First-principles data

With rev-vdW-DF2//r2SCAN+rVV10, we obtain for the reaction H(g) + CH3* → CH4(g) (abstraction by a radical) at a surface Si atom on 4H-polytype SiC(0001) otherwise covered by H (H* on an Si next to the site, 0.98 nm² cell) (remark: not checked against measurements) a binding energy before reaction (negative if bound) of -0.03 eV, an overall reaction energy, from separated reactants to separated products of -1.03 eV, an energy change from separated reactants to products still adsorbed on the surface of -1.14 eV and a product desorption energy of 0.11 eV.
Calculations on the reaction SiH3CH3(g) → SiH2CH3* + H* (dissociative adsorption) at two neighbouring rebonded atoms at a step's foot (bare Si and bare Si) on clean Si(001)-2×1 with rebonded SB steps (4.73 nm² cell) with HSE06-D3(BJ)//r2SCAN+rVV10 (remark: not checked against measurements; other bonds change too; the steps were kept buckled, though a level form with spins is lower in some methods) yield a binding energy before reaction (negative if bound) of -0.84 eV.
With RPBE//r2SCAN+rVV10, we obtain for the etch step (*O)2Si(CH3)2 + H2O(g) → (*O)Si(CH3)2(OH) + *OH (H2O breaking the Si-O back bond) on amorphous SiO2 with 4.1 Si-CH3 per nm² (at the Si that starts bonded to O at 1.64, O at 1.65, C at 1.84 and C at 1.85 Å, whose 1.64 Å bond breaks, 1.45 nm² cell) (remark: not checked against measurements; one patch of a glass that a learned potential made; one site of one small amorphous model) a binding energy of the reactant to the surface (negative if bound) of -0.01 eV and a relative energy of the product at the best site found (separated reactants as zero) of -1.18 eV.
Calculations on the etch step (*Ge)3GeH + H2O(g) → (*Ge)2GeH(OH) + *GeH (H2O breaking the Ge-Ge back bond) on slab of Ge(111) whose top-layer atoms are each capped with one H (periodic slab with a lateral area of 1.25 nm²) with RPBE//r2SCAN+rVV10 (remark: not checked against measurements) yield a binding energy of the reactant to the surface (negative if bound) of 0.06 eV and a reaction energy from separated reactants to product of 1.34 eV.
With ωB97M-V//r2SCAN+rVV10, we obtain for the etch step *HfF3 + HF(g) → *HfF3-F + H (on 1 OH) (HF splitting its H-F bond; once the site has reacted with 3 HF) on bare monoclinic HfO2(001) (1.06 nm² cell) (remark: not checked against measurements; the surface is metastable, as it has a lower form) an initial-state adsorption energy E_ads (negative values indicate binding) of -0.59 eV and a reaction energy from the separated reactants to the product of -1.30 eV.
With HSE06-D3(BJ)//r2SCAN+rVV10, we obtain for the reaction O-H* + SiMe3(NMe2) → O-SiMe3* + HNMe2 (first ligand exchange) on β-Si3N4(0001) with 6.0 OH and 6.0 NH per nm² (1.50 nm² cell) (remark: not checked against measurements) a binding energy before reaction (negative if bound) of -0.97 eV, an overall reaction energy, from separated reactants to separated products of -1.02 eV, a ΔE_rxn from the separated reactants to the separated products, at the most favourable site found of -1.11 eV, an energy change from separated reactants to products still adsorbed on the surface of -1.93 eV and a product desorption energy of 0.91 eV.
Calculations on the reaction Si2H6(g) → SiH3* + SiH3* (dissociative adsorption) at the two atoms of one dimer (bare Si and bare Si) on otherwise H-covered Si(001)-2×1, with one Ge atom just under the site (2.36 nm² cell) with ωB97M-V//r2SCAN+rVV10 with a CCSD(T) cluster correction (remark: not checked against measurements) yield a binding energy before reaction (negative if bound) of -0.46 eV and a reaction energy relative to the separated reactants of -2.77 eV.